With LAK on r²SCAN geometries, we obtain for an O atom (neighbours Zn at 1.94 Å (which has 4 O), Zn at 2.04 Å (4 O), In at 2.16 Å (5 O), In at 2.17 Å (6 O); 3.98 Å from the defect) at an O vacancy (charge 0; the missing O was bonded to 1 In, 1 Ga and 1 Zn; nearest metals Zn at 1.6 Å, Ga at 1.9 Å, In at 1.9 Å, Ga at 2.6 Å and Ga at 3.0 Å) in amorphous InGaZnO4 (remark: such values missed their lab check; a learned potential made the glass) a C_Q(¹⁷O) of -2.79 MHz and a quadrupolar asymmetry parameter η$_Q$ of 0.16.